monoclinic Rb3GaO3 in C2/m / r²SCAN shifted to the HSE06 gap / n∞ 1.70 / optical permittivity ε_opt 2.88 / n(589 nm) 1.73 / birefringence Δn at long wavelengths 0.040 / 589 nm birefringence 0.044 / Abbe value 34
CsHgBr in Fmmm / r²SCAN+rVV10 shifted to the HSE06 gap / n∞ 2.02 / optical permittivity ε_opt 4.09 / n(589 nm) 2.22 / birefringence Δn at long wavelengths 0.149 / 589 nm birefringence 0.384 / energy at which direct absorption first reaches 1 per micrometre 2.38 eV
NaMgHSe in R-3m / r²SCAN shifted to the HSE06 gap / n∞ 1.92 / optical permittivity ε_opt 3.70 / n(589 nm) 1.99 / birefringence Δn at long wavelengths 0.045 / 589 nm birefringence 0.050 / Abbe value 19
monoclinic ordered VI1.5Br1.5 in Pm / r²SCAN+U+rVV10 shifted to the HSE06 gap / n∞ 2.26 / optical permittivity ε_opt 5.10 / n(589 nm) 2.73 / birefringence Δn at long wavelengths 0.205 / 589 nm birefringence 0.335 / energy at which direct absorption first reaches 1 per micrometre 1.98 eV
trigonal Rb2PdPoO6 in P-3m1 / r²SCAN shifted to the HSE06 gap / n∞ 2.05 / optical permittivity ε_opt 4.22 / n(589 nm) 2.16 / birefringence Δn at long wavelengths 0.444 / 589 nm birefringence 0.527 / Abbe value 13
Sr2AlOsO6 in Fm-3m / r²SCAN shifted to the HSE06 gap / n∞ 2.25 / optical permittivity ε_opt 5.07 / n(589 nm) 2.47 / energy at which direct absorption first reaches 1 per micrometre 2.73 eV / calculated onset–gap separation (E_onset − E_gap) 1.00 eV / energy at which direct absorption first reaches 10 per micrometre 2.82 eV
tetragonal Rb2IrBr4F2 in I4/mmm / r²SCAN+rVV10 shifted to the HSE06 gap / n∞ 1.89 / optical permittivity ε_opt 3.57 / n(589 nm) 1.77 / birefringence Δn at long wavelengths 0.192 / 589 nm birefringence 0.379 / energy at which direct absorption first reaches 1 per micrometre 1.77 eV
monoclinic AmI2·2H2O in C2/c / r²SCAN shifted to the HSE06 gap / n∞ 1.96 / optical permittivity ε_opt 3.82 / n(589 nm) 2.03 / birefringence Δn at long wavelengths 0.149 / 589 nm birefringence 0.176 / energy at which direct absorption first reaches 1 per micrometre 3.15 eV
rhombohedral Cs2KNpF6 in R-3m / r²SCAN shifted to the HSE06 gap / n∞ 1.50 / optical permittivity ε_opt 2.26 / n(589 nm) 1.52 / birefringence Δn at long wavelengths 0.019 / 589 nm birefringence 0.023 / energy at which direct absorption first reaches 1 per micrometre 4.05 eV
orthorhombic SrCaCdAsP in Cmc2_1 / r²SCAN+rVV10 shifted to the HSE06 gap / n∞ 2.95 / optical permittivity ε_opt 8.68 / n(589 nm) 3.48 / birefringence Δn at long wavelengths 0.089 / 589 nm birefringence 0.269 / energy at which direct absorption first reaches 1 per micrometre 1.74 eV
monoclinic Bi3ScSe6 in P2_1/m / r²SCAN+rVV10 shifted to the HSE06 gap / n∞ 3.67 / optical permittivity ε_opt 13.5 / n(589 nm) 4.88 / birefringence Δn at long wavelengths 0.224 / 589 nm birefringence 0.654 / energy at which direct absorption first reaches 1 per micrometre 1.45 eV
Ba2CeNpS6 in P21/c / r²SCAN+rVV10 shifted to the HSE06 gap / n∞ 2.47 / optical permittivity ε_opt 6.08 / n(589 nm) 2.82 / birefringence Δn at long wavelengths 0.016 / 589 nm birefringence 0.035 / energy at which direct absorption first reaches 1 per micrometre 2.23 eV
elpasolite K2NaCrF6 / r²SCAN+U shifted to the HSE06 gap / n∞ 1.45 / optical permittivity ε_opt 2.09 / n(589 nm) 1.45 / Abbe value 87 / energy at which direct absorption first reaches 1 per micrometre 8.62 eV / calculated onset–gap separation (E_onset − E_gap) 2.72 eV
BaAgAs in I41md / r²SCAN+rVV10 shifted to the HSE06 gap / n∞ 3.46 / optical permittivity ε_opt 12.0 / n(589 nm) 4.14 / birefringence Δn at long wavelengths 0.394 / 589 nm birefringence 0.699 / energy at which direct absorption first reaches 1 per micrometre 0.72 eV
monoclinic Li4ZnBr6 in Cc / r²SCAN+rVV10 shifted to the HSE06 gap / n∞ 1.75 / optical permittivity ε_opt 3.06 / n(589 nm) 1.78 / birefringence Δn at long wavelengths 0.016 / 589 nm birefringence 0.018 / Abbe value 35
Bi4Ru2O11 in P-1 / r²SCAN shifted to the HSE06 gap / n∞ 3.03 / optical permittivity ε_opt 9.19 / n(589 nm) 3.98 / birefringence Δn at long wavelengths 0.100 / 589 nm birefringence 0.817 / energy at which direct absorption first reaches 1 per micrometre 1.44 eV